Calculated properties

DFT-HSE06 predicts that Sn adatom on freestanding monolayer 1T-HfS2 (remark: such sites, shapes and spins missed their lab check) has a Δz of Sn above the outermost atomic plane (q = -1) of 1.66 Å, a Bader partial charge on the Sn atom, cell charge -1 of 1.06 e, a μ_spin, net, at charge -2 of 2 μ_B, a nearest-neighbour Sn–S distance in charge state -2 of 2.66 Å, a Δz of Sn above the outermost atomic plane (q = -2) of 1.59 Å and a Bader partial charge on the Sn atom, cell charge -2 of 0.86 e.